| Crystal | Space group | System | Method | Remark | Electron effective mass m* [m_0] |
|---|---|---|---|---|---|
| trigonal ZnSiN2 | P3m1, #156 | - | DFT-LDA | - | 0.28 |
| monoclinic SrCsCl3 | Cm, #8 | uniaxially strained by +1.5% along [100] | optB88-vdW | doubtful | 0.40 |
| tetragonal ZrAl2MgO6 | P4/mmm, #123 | - | DFT (PBE) | - | 0.67 |
| Al4Se3S | P3m1 | +1.6% biaxial strain in the (0001) plane | PBE+D3(BJ) | - | 0.46 |
| rhombohedral AlGa3P3As | R3m, #160 | - | DFT (PBEsol) | doubtful | 0.33 |
| MgSO4 | Cmcm | -0.5% biaxial strain in the (001) plane | LAK | - | 0.48 |
| monoclinic ZnCd2BeSe4 | Pm, #6 | - | mBJ | - | 0.20 |
| orthorhombic AlInPAs | Pmm2, #25 | - | DFT (PBEsol) | - | 0.10 |
| γ-TaNO | - | - | DFT (r2SCAN) | - | 1.19 |
| rhombohedral NbTaLiCsO6 | R3m, #160 | - | DFT (PBEsol) | - | 1.01 |
| monoclinic W2AgLaO8 | C2/m, #12 | - | DFT (PBEsol) | - | 1.41 |
| 2H-SnS2 | P-3m1, #164 | under biaxial strain of +1.6% in the (0001) plane, other dimensions fixed | DFT-LDA | - | 0.38 |
| MgSiO3 | C2/m | +1% biaxial strain in the (001) plane | DFT-LDA | - | 0.38 |
| MgCd2ZnTe4 | Pm | at 3 GPa | DFT (PBEsol) | - | 0.10 |
| trigonal SnSi5C6 | P3m1, #156 | - | PW91 | - | 0.43 |
| SnWO5 | Cc | - | AM05 | doubtful | 1.40 |
| Na2LiAlH6 | Fm-3m | +2% uniaxial strain along [110] | DFT (r2SCAN) | - | 0.53 |
| rhombohedral ZnPb3SSe3 | R3m, #160 | - | DFT-LDA | - | 0.29 |
| WMo3S8 | - | sheet, +4.5% uniaxial strain along a shortest lattice vector | DFT (PBE) | - | 0.38 |
| α-GaLiO2 | R-3m, #166 | uniaxially strained by -1.2% along [11-20] | DFT (PBEsol) | - | 0.40 |
| rhombohedral In2LaBO6 | R32, #155 | - | DFT (PBE) | - | 0.39 |
| orthorhombic Ta2LiRbO6 | Pmm2, #25 | - | optB88-vdW | - | 0.49 |
| orthorhombic Ti2ZrPb3O9 | Cmmm, #65 | - | PBEsol+U | doubtful | 0.76 |
| tetragonal NbAg2NaS4 | I-42m, #121 | - | DFT-LDA | - | 0.45 |